{"compound": "CaIrP", "space_group": "#198", "system": "Au on the Ir site (Au_Ir), 1 of 8 replaced", "method": "GGA-PBEsol", "DOS near E_F (about ±0.4 eV) [states/eV per atom]": 0.315}
{"compound": "Sc6IrTe2", "space_group": "#157", "system": "Pb on the Ir site (Pb_Ir), 1 of 6 replaced", "method": "GGA-PBEsol", "DOS near E_F (about ±0.4 eV) [states/eV per atom]": 1.028}
{"compound": "Mn2PtNi5", "space_group": "#55", "system": "neutral Mn vacancy (V_Mn), 32-atom simulation cell", "method": "optPBE-vdW", "DOS near E_F (about ±0.4 eV) [states/eV per atom]": 1.218, "spin polarization near the Fermi level [%]": 8.58, "net spin magnetisation per cell [Bohr magnetons]": 33.14, "maximum local spin moment [Bohr magnetons]": 3.154}
{"compound": "Ba2Pd6SnP", "space_group": "R-3m", "method": "r²SCAN", "remark": "doubtful: the average over energy may be far from the value at the Fermi level itself, and can even change the other way", "DOS near E_F (about ±0.4 eV) [states/eV per atom]": 0.367}
{"compound": "Nb4Ru", "space_group": "#12", "method": "GGA-PBEsol", "DOS near E_F (about ±0.4 eV) [states/eV per atom]": 0.667}
{"compound": "Sc8Pt4Cu2ZnCd", "space_group": "#10", "method": "HISS+SOC", "DOS near E_F (about ±0.4 eV) [states/eV per atom]": 0.418}
{"compound": "CaIrB", "space_group": "#12", "system": "Sr on the Ca site (Sr_Ca), 1 of 12 replaced", "method": "GGA-PBEsol", "DOS near E_F (about ±0.4 eV) [states/eV per atom]": 0.305}
{"compound": "Ag2AuSn4", "space_group": "#12", "method": "MS-PBEl", "DOS near E_F (about ±0.4 eV) [states/eV per atom]": 0.396}
{"compound": "Mg5GaSn", "space_group": "#123", "method": "r2SCAN+rVV10", "DOS near E_F (about ±0.4 eV) [states/eV per atom]": 0.268}
{"compound": "AsS", "space_group": "#12", "system": "Sb on the S site (Sb_S), 1 of 24 replaced", "method": "r2SCAN+D3(BJ)", "DOS near E_F (about ±0.4 eV) [states/eV per atom]": 0.082}
{"compound": "V4Ga2BC", "space_group": "#6", "method": "TPSS", "DOS near E_F (about ±0.4 eV) [states/eV per atom]": 0.511}
{"compound": "Zr4In2N", "space_group": "#141", "system": "Hf on the Zr site (Hf_Zr) (14-fold site), 1 of 16 replaced", "method": "GGA-PBEsol", "DOS near E_F (about ±0.4 eV) [states/eV per atom]": 0.620}
{"compound": "Nb2Mn3Rh", "space_group": "#194", "system": "Cu on the Rh site (Cu_Rh), 1 of 6 replaced", "method": "r²SCAN", "DOS near E_F (about ±0.4 eV) [states/eV per atom]": 0.976}
{"compound": "La8Ge5Sb", "space_group": "#82", "method": "MS2", "DOS near E_F (about ±0.4 eV) [states/eV per atom]": 0.627}
{"compound": "BaAgZn2", "space_group": "#160", "system": "neutral antisite Zn on the Ag sublattice (Zn_Ag), 32-atom simulation cell", "method": "GGA-PBEsol", "DOS near E_F (about ±0.4 eV) [states/eV per atom]": 0.590}
{"compound": "Mg4As2N", "space_group": "#69", "method": "HSE", "DOS near E_F (about ±0.4 eV) [states/eV per atom]": 0.386}